Compound  Symmetry  Case  Functional  Remark  Result
IrAl  Pm-3m, no. 221  isolated [100] nanowire with a diameter of 1.85 nm, made, 60 atoms/cell, cell formula Al30Ir30  PBEsol on rescaled r2SCAN geometries  -  density of states at the Fermi level 0.346 states/(eV atom)
NbP  I41md  free-standing 1.17 nm thick (100) film, 7 atomic layers  r2SCAN  magnetic here, unlike the bulk, perhaps spuriously; functionals differ widely on its moments  density of states at the Fermi level 0.430 states/(eV atom)
NiAl  Pm-3m, no. 221  freestanding 1.82-nm-thick (110)-oriented thin film, 9 ML thick  RPBE on rescaled r2SCAN geometries  -  density of states at the Fermi level 0.464 states/(eV atom)
RuAl  Pm-3m, no. 221  S randomly substituted for Al, Al-site fraction 12%, overall site fraction 6.1/100  PBEsol  -  density of states at the Fermi level 0.64 states/(eV atom)
Ni2Si  Pnma, no. 62  freestanding 0.7-nm-thick (001)-oriented thin film, atomic layers: 12, termination: Ni on Si (both surfaces), as-cut outer layer spacing: 0.64 Å  r2SCAN  -  density of states at the Fermi level 0.450 states/(eV atom)
Rh  Fm-3m  free-standing 0.38 nm thick (100) film, 2 atomic layers  PBEsol on rescaled r2SCAN geometries  functionals differ widely on its moments  density of states at the Fermi level 2.11 states/(eV atom)
Al3Sc  Pm-3m, no. 221  random distribution of aluminum vacancies, Al-site fraction 8%, overall site fraction 5.8/100  r2SCAN on PBEsol geometries  -  density of states at the Fermi level 0.35 states/(eV atom)
Mo3Si  Pm-3n  randomly placed Si vacancies, 6.2 per 100 lattice sites, or 25% of the Si sites  r2SCAN on PBEsol geometries  -  density of states at the Fermi level 0.41 states/(eV atom)
TaN  Fm-3m, no. 225  Si randomly substituted for Ta, Ta-site fraction 24%, overall site fraction 12.0/100  LDA on PBEsol geometries  the perfect host distorts too; many defects may have changed form on relaxing  density of states at the Fermi level 0.26 states/(eV atom)
MoSi2  I4/mmm, no. 139  isolated [110] nanowire with a diameter of 1.65 nm, made, 72 atoms/cell, cell formula Mo24Si48  PBEsol on rescaled r2SCAN geometries  -  density of states at the Fermi level 0.429 states/(eV atom)
Nb  Im-3m, no. 229  freestanding 2.35-nm-thick (110)-oriented thin film, 10 ML thick  RPBE on rescaled r2SCAN geometries  -  density of states at the Fermi level 1.49 states/(eV atom)
W  Im-3m, no. 229  hydrogen atoms inserted at random interstitial positions, 6.0 defects per 100 lattice sites  PBEsol  -  density of states at the Fermi level 0.50 states/(eV atom)
NbSi2  P6222, no. 180  Nb randomly substituted for Si, Si-site fraction 18%, overall site fraction 12.2/100  LDA on PBEsol geometries  -  density of states at the Fermi level 0.48 states/(eV atom)
Cu  Fm-3m  randomly placed Si atoms on Cu sites, 12.0 per 100 lattice sites  PBEsol  -  density of states at the Fermi level 0.30 states/(eV atom)
RuSi  Pm-3m, no. 221  freestanding 0.76-nm-thick (111)-oriented thin film, 9-layer slab, Si-terminated on both sides  r2SCAN  -  density of states at the Fermi level 0.362 states/(eV atom)
Ta  Im-3m, no. 229  freestanding 2.98-nm-thick (100)-oriented thin film, 18 ML thick  r2SCAN  -  density of states at the Fermi level 1.05 states/(eV atom)
NiSi2  Fm-3m, no. 225  isolated [100] nanowire with a diameter of 1.66 nm, made, 90 atoms/cell, cell formula Ni30Si60  RPBE on rescaled r2SCAN geometries  -  density of states at the Fermi level 0.416 states/(eV atom)
Mo  Im-3m  randomly placed interstitial C atoms, 3.0 per 100 lattice sites  LDA on PBEsol geometries  -  density of states at the Fermi level 0.64 states/(eV atom)
Ru  P63/mmc  free-standing 2.35 nm thick (10-10) film, 20 atomic layers, both faces Ru-terminated and cut 0.78 Å above the next layer  r2SCAN  magnetic here, unlike the bulk, perhaps spuriously; functionals differ widely on its moments  density of states at the Fermi level 0.831 states/(eV atom)
MoP  P-6m2  free-standing 1.11 nm thick (0001) film, 7 atomic layers, both faces Mo-terminated, with 5.5 F atoms/nm² adsorbed in an ordered layer on the top face  PBEsol on rescaled r2SCAN geometries  functionals differ widely on its moments  density of states at the Fermi level (per atom of the conductor) 0.950 states/(eV atom)
RhAl  Pm-3m, no. 221  Ru randomly substituted for Rh, Rh-site fraction 6%, overall site fraction 2.8/100  r2SCAN on PBEsol geometries  -  density of states at the Fermi level 0.19 states/(eV atom)
Ta30Al45N25 with an amorphous structure  -  melt-quench model  LDA on PBEsol geometries  a learned potential made the glass  density of states at the Fermi level 0.37 states/(eV atom)
Pd2Si  P-62m, no. 189  Si randomly substituted for Pd, Pd-site fraction 18%, overall site fraction 12.2/100  LDA on PBEsol geometries  the lattice partly rebuilt itself on relaxing; a cell changed shape, which a film might not allow  density of states at the Fermi level 0.31 states/(eV atom)
Al3Nb  I4/mmm  randomly placed Al atoms on Nb sites, D022 structure, 6.2 per 100 lattice sites, or 25% of the Nb sites  r2SCAN on PBEsol geometries  -  density of states at the Fermi level 0.27 states/(eV atom)
ZrN  Fm-3m  randomly placed N vacancies, 5.8 per 100 lattice sites, or 12% of the N sites  LDA on PBEsol geometries  -  density of states at the Fermi level 0.36 states/(eV atom)
Au  Fm-3m, no. 225  isolated [110] nanowire with a diameter of 0.48 nm, made, 3 atoms per period  PBEsol + non-self-consistent spin-orbit coupling on rescaled r2SCAN geometries  -  density of states at the Fermi level 0.584 states/(eV atom)
Ta2N  P-3m1, no. 164  random distribution of tantalum vacancies, Ta-site fraction 9%, overall site fraction 6.1/100  LDA on PBEsol geometries  -  density of states at the Fermi level 0.39 states/(eV atom)
Al  Fm-3m, no. 225  freestanding 0.69-nm-thick (111)-oriented thin film, slab of 3 atomic layers, ordered F adlayer (7.3 atoms/nm²) on the top surface  PBEsol on rescaled r2SCAN geometries  partly reconstructed from the ideal cut  density of states at the Fermi level (per atom of the conductor) 0.461 states/(eV atom)
TiSi  Pnma, no. 62  random distribution of silicon vacancies, Si-site fraction 12%, overall site fraction 6.2/100  r2SCAN on PBEsol geometries  -  density of states at the Fermi level 0.66 states/(eV atom)
NbAs  I41md, no. 109  freestanding 0.59-nm-thick (001)-oriented thin film, non-symmetric slab, 4 layers of atoms, niobium-terminated upper face decorated with ordered fluorine adatoms at an areal density of 8.3 nm⁻²  PBEsol on rescaled r2SCAN geometries  functionals differ widely on its moments  density of states at the Fermi level (per atom of the conductor) 0.700 states/(eV atom)
TiSi2  Fddd, no. 70  freestanding 2.34-nm-thick (001)-oriented thin film, thickness of 11 atomic layers, lattice parameters ordered a < b < c  PBEsol on rescaled r2SCAN geometries  -  density of states at the Fermi level 0.453 states/(eV atom)
CoSi2  Fm-3m, no. 225  random distribution of silicon vacancies, Si-site fraction 4%, overall site fraction 2.9/100  LDA on PBEsol geometries  -  density of states at the Fermi level 0.36 states/(eV atom)